Simulation summary

Al2O3: α-Al2O3 with 3 H added, in charge state +1, structure 707ae8 / our DFT code (PBEsol) / energy difference ΔE with respect to the starting configuration: -2.65 eV
SiO₂(1 nm)/HfO₂(2.2 nm)/MoC heterostructure whose capping plane includes 2 Y and whose contact plane includes 2 Ta and 2 Ti atoms / DFT (PBE) / work of separation (WoS): 5.25 J m-2
Si(SO₄)₂ in #147, scheme: MBD, parts: layers / HSE06+MBD (on r2SCAN+D4's structures) / MBD-corrected HSE06 exfoliation energy E_exf: 9.4 meV/Å²
NaNbSeS in #186 / hybrid DFT (HSE06) / calculated energy gap: 1.05 eV
K₂Ca(CO₃)₂ in #166 / HSE06+D3 / ΔHf: -2.17 eV/atom
SiO2: α-quartz with 3 C and 1 H added, and 3 Si removed, in charge state +1, structure 2c48ce / our DFT code (PBEsol) / energy difference ΔE with respect to the starting configuration: 0.95 eV
Ni₉S₁₀ (nickel sulfide) in #164 / DFT (PBE) / magnetic moment per atom: 0.00 μB/atom
ZnTe incorporating 8% MgTe and 10^18.7 lithium atoms per cm³, grown at 925 °C with anion share 1 under a hydrogen pressure of 10^−2.5 bar and subsequently heat-treated at 900 °C / VASP (PBEsol with hybrid band edges) / decimal logarithm of the hole number density per cubic centimetre: 18.11 / supersaturation expressed as a chemical potential difference: -0.435 eV
Σ7(21-30) GB in Ti with co-segregated Ca and F / VASP (PBEsol) / specific grain-boundary energy: -0.546 J m-2 / grain boundary segregation energy: -1.20 eV per solute / grain boundary expansion: 1.13 Å
ZnTe doped to 10^17.4 cm⁻³ with phosphorus, grown at 1000 °C in 10^0 bar of hydrogen with the anion chemical potential a fraction 0.43 of the way from the anion-poor to the anion-rich limit, and subsequently annealed at 400 °C / VASP (PBEsol with hybrid band edges) / decimal logarithm of the hole number density per cubic centimetre: 17.51 / log10(compensating charge concentration [cm^-3]): 14.6 / supersaturation expressed as a chemical potential difference: -0.847 eV
Hg2P2Se6 in C2/c / HSE06+D3 / magnetic moment per atom: 0.00 μB/atom
In₃Te₂Se₂ in #164 / optB86b-vdW / magnetic moment per atom: 0.00 μB/atom